Simulation summary

- FeBi$_{2}$F$_{8}$ (C2/m): r2SCAN0 calculated bandgap 4.18 eV